Computed values

## Ag4WO4 (001) (space group I4/mmm), film 9.7 angstroms in thickness
revTPSS results
remark: doubtful: it includes the strain energy of another functional's geometry
surface formation energy: 0.3 J/m^2

## BiSbSeTe2 (space group R3m), isolated sheet, 2-layer stack
PBE+D3(BJ) results
remark: doubtful
ionisation energy: 5.0 eV